compound	symmetry	method	lattice constant a [Å]	crystallographic density Dx [g cm⁻³]	average distance from each atom to its closest neighbor [Å]	mean La–neighbor distance (8 nearest neighbors) [Å]
cubic SnNiLaLi	F-43m, #216	PBEsol	6.703	7.128	2.903	2.903